First-principles data

Formula & System & Functional & ²⁵Mg quadrupolar coupling constant CQ [MHz] & Atomic spin population (Voronoi partitioning) [electrons] \\
\hline
MgO & Au incorporated on the Mg sublattice, charge 0, spin 1/2, about D4h symmetry, nucleus: Mg with 6 O at 2.04 to 2.11 Å, 4.24 Å from the atom with the most spin, mean of 4 alike & r2SCAN on HSE06 geometries & -1.52 & 0.008 \\